First-principles data

- BaSrSe2O6 [R-3]: r2SCAN+D4 volume 17.7 Å³ per atom
- SrCaPt2Ga [Imm2], (010) in-plane biaxial strain of -1.5%: r²SCAN longest distance from Ca to its first shell of neighbours 3.699 Å, strain normal to the (010) plane 1.034 %
- CdSn4O5 [I-4m2], on the lattice of CdZn4O5: MACE-MPA-0 (machine-learned potential) (remark: without LO-TO splitting) highest zone-center phonon 728 cm⁻¹
- TiNb2Sn [P42/mmc]: HSEsol volume 17.8 Å³ per atom
- TaAu5 [C2/m]: MACE-MPA-0 (machine-learned potential) (remark: doubtful: it relaxed to a cell whose proportions differ from the given one's by over 8%) formation energy 0.03 eV per atom
- Mg2ZnCdPt2O8 [Imm2], uniaxial [010] strain of -0.5%: vdW-DF-cx theoretical smallest direct gap 0.939 eV
- Cs2LaAgBr6 [Fm-3m]: HSE06 volume 38.9 Å³ per atom
- HgTe [P42/mnm]: PET-MAD-S 1.6 (machine-learned potential) formation energy -0.16 eV per atom; vs measured: HgTe (F-43m): formation enthalpy -7.6 kcal/mol (298 K)